MgHf5 (space group P-62m) was studied in r2SCAN, where its calculated density equals 11.54 g/cm3, its ⟨dNN⟩ equals 3.115 Å, its cell length a equals 5.485 Å, its c lattice constant equals 5.062 Å and its average Hf-site bond length (12 nearest neighbors) equals 3.146 Å. Within PBEsol, AgBiSiSe4 (space group I-4) is found to have a lowest optical phonon frequency at Γ (imaginary shown as negative) of 31.79 cm⁻¹. Fe2ZrGe2 (space group I4/mmm) was studied in LDA (remark: doubtful: it includes the strain energy of another functional's geometry), where its enthalpy of formation equals -0.39 eV/atom. LaAuSe2 (space group Pc) was studied in r2SCAN, where its calculated density equals 6.485 g/cm3, its ⟨dNN⟩ equals 2.689 Å, its cell length a equals 4.628 Å, its c lattice constant equals 7.396 Å, its lattice angle β of the conventional cell equals 128.0 ° and its mean first-shell distance ⟨R⟩ for the Se site equals 2.810 Å.